Crystal; System; Method; Remark; Share of the conduction band edge on Nb [%]; Spin splitting of the conduction band edge (minority minus majority) [eV]
β-Ga2O3:Nb (C2/m) with [Nb] = 3.2×10²¹ cm⁻³ (8.33% of the Ga sites); periodic array of neutral dopants, site beside 6 O, at the undoped r2SCAN lattice, site symmetry m, no spin-orbit coupling; r²SCAN; "not checked against measurements; dopant states pin the Fermi level, so the carrier count is an estimate"; 20; 0.164
rhombohedral InGaZnO4 (R3m) with Nb substituting for 25% of the Ga (3.1×10²¹ dopants per cm³); crystal with Ga and Zn in separate layers, periodic array of neutral dopants, at the undoped r2SCAN lattice, site symmetry m, no spin-orbit coupling; HSE06 on r²SCAN geometries; "not checked against measurements; another form is close in energy, and other methods may prefer it"; 2.9; 0.169
InGaZnO4 (R3m) with Nb on 11.1% of the In sites (1.4×10²¹ cm⁻³); crystal with Ga and Zn in separate layers, periodic array of neutral dopants, at the undoped r2SCAN lattice, site symmetry m, no spin-orbit coupling; HSE06 on r²SCAN geometries; "not checked against measurements; another form is close in energy, and other methods may prefer it"; 6.6; -0.055
rhombohedral InGaZnO4 (R3m) with Nb substituting for 11.1% of the Zn (1.4×10²¹ dopants per cm³); crystal with Ga and Zn in separate layers, periodic array of neutral dopants, at the undoped r2SCAN lattice, no spin-orbit coupling; LAK on r²SCAN geometries; not checked against measurements; 0.6; 0.026
SnO2:Nb (P42/mnm, 6.25% of the Sn sublattice, [Nb] = 1.7×10²¹ cm⁻³); periodic array of neutral dopants, at the undoped r2SCAN lattice, no spin-orbit coupling; LAK on r²SCAN geometries; "not checked against measurements; dopant states pin the Fermi level, so the carrier count is an estimate"; 4.8; 0.036
β-Ga2O3:Nb (C2/m) with [Nb] = 1.6×10²¹ cm⁻³ (4.17% of the Ga sites); periodic array of neutral dopants, site beside 6 O, at the undoped r2SCAN lattice, site symmetry m, no spin-orbit coupling; r²SCAN; "not checked against measurements; dopant states pin the Fermi level, so the carrier count is an estimate"; 12; 0.064
hexagonal MoTe2 (2H, P63/mmc) with 12.5% Nb occupancy of the Mo site (1.6×10²¹ Nb atoms/cm³); bulk layered crystal, periodic array of neutral dopants, at the undoped r2SCAN+rVV10 lattice, no spin-orbit coupling; LAK on r²SCAN+rVV10 geometries; not checked against measurements; 3.7; 0.010
In2O3 (Ia-3) with Nb on 6.25% of the In sites (1.9×10²¹ cm⁻³); periodic array of neutral dopants, site beside 6 O, at the undoped r2SCAN lattice, site symmetry 2, no spin-orbit coupling; HSE06 on r²SCAN geometries; "not checked against measurements; another form is close in energy, and other methods may prefer it"; 1.3; -0.121